DFT results

| compound | space group | case | method | result |
|---|---|---|---|---|
| Sr2Zn4In3Ge | C222 | - | r²SCAN+SOC | density of states N(E) averaged over approximately EF ± 0.4 eV 0.340 states/eV per atom |
| WMo₂VSe₈ | #25 | neutral tungsten-on-selenium antisite (W_Se) (next to 2 Mo and 1 V), 24-atom cell | HSEsol+SOC | density of states N(E) averaged over approximately EF ± 0.4 eV 0.025 states/eV per atom |
| LaScNi4 | F-43m | Hf substituting for Sc, 1 in 4 | HSEsol | density of states N(E) averaged over approximately EF ± 0.4 eV 0.402 states/eV per atom |
| La₄SnPTe₂ | #10 | neutral lanthanum vacancy (VLa) (next to 2 P, 1 Sn and 3 Te), 32-atom cell | HISS | density of states N(E) averaged over approximately EF ± 0.4 eV 0.167 states/eV per atom |
| TaRhCu4 | F-43m | Pt substituting for Rh, 1 in 4 | r²SCAN-L | density of states N(E) averaged over approximately EF ± 0.4 eV 0.418 states/eV per atom |
| Ti₂AlC MAX phase | #194 | chlorine-on-carbon substitution (ClC), 1 in 8 | HISS | density of states N(E) averaged over approximately EF ± 0.4 eV 0.324 states/eV per atom |
| Sr₂Ir₃PtGa₄ | #115 | silicon-on-gallium substitution (SiGa) (site 1 of 3), 1 in 16 | r²SCAN | density of states N(E) averaged over approximately EF ± 0.4 eV 0.361 states/eV per atom |
| MgPt4Zn2Ge | P4/mmm | Ni substituting for Zn (next to 4 Ge and 8 Pt), 25% Ni | vdW-DF-cx | density of states N(E) averaged over approximately EF ± 0.4 eV 0.372 states/eV per atom; total spin moment ms of the cell 0.000 μ_B; maximum site-projected spin moment 0.000 μ_B |
| Sc₂Rh₅ZnB₂ | #127 | gallium-on-boron substitution (GaB), 1 in 8 | GGA-PBEsol | density of states N(E) averaged over approximately EF ± 0.4 eV 0.375 states/eV per atom |
| 1T-NbSe₂ | #164 | - | r²SCAN-L | density of states N(E) averaged over approximately EF ± 0.4 eV 0.568 states/eV per atom |
| ordered Sn₀.₁₂₅Ge₀.₈₇₅ | #44 | neutral tin vacancy (VSn), 32-atom cell | r²SCAN | density of states N(E) averaged over approximately EF ± 0.4 eV 0.159 states/eV per atom |
| ZrGaAl | #62 | - | GGA-PBEsol | density of states N(E) averaged over approximately EF ± 0.4 eV 0.297 states/eV per atom |
| CaIn₆Ga | #123 | neutral calcium-on-gallium antisite (CaGa), 32-atom cell | r²SCAN | density of states N(E) averaged over approximately EF ± 0.4 eV 0.426 states/eV per atom |
| VMoSb4 | Cm | - | HSE | density of states N(E) averaged over approximately EF ± 0.4 eV 0.311 states/eV per atom |
| La2Pt4AuSn3 | P-4m2 | neutral Pt vacancy (site 1 of 3), 30-atom cell | r²SCAN | density of states N(E) averaged over approximately EF ± 0.4 eV 0.523 states/eV per atom |
| Zr₅CoSb₃ | #193 | - | HSEsol | density of states N(E) averaged over approximately EF ± 0.4 eV 0.522 states/eV per atom |